{"formula": "RbC9", "sg": "P6/mmm", "case": "partner: Mg(0001)", "xc": "DFT-r2SCAN", "work of adhesion to Mg(0001) by r2SCAN [J/m²]": 0.18, "wetting ratio with Mg(0001) by r2SCAN": 0.15, "energy of the interface with Mg(0001) by r2SCAN [J/m²]": 0.57}
{"formula": "YO", "sg": "R-3m", "xc": "DFT-r2SCAN", "work of adhesion to Mg(0001) by r2SCAN [J/m²]": 1.55}
{"formula": "HoNi4Al", "sg": "Cmmm", "xc": "DFT-r2SCAN", "work of adhesion to Mg(0001) by r2SCAN [J/m²]": 2.33, "wetting ratio with Mg(0001) by r2SCAN": 1.91}
{"formula": "Sc2NbWC3H", "sg": "R-3m", "xc": "DFT-r2SCAN", "work of adhesion to Mg(0001) by r2SCAN [J/m²]": 0.65, "energy of the interface with Mg(0001) by r2SCAN [J/m²]": 0.46, "wetting ratio with Mg(0001) by r2SCAN": 0.53}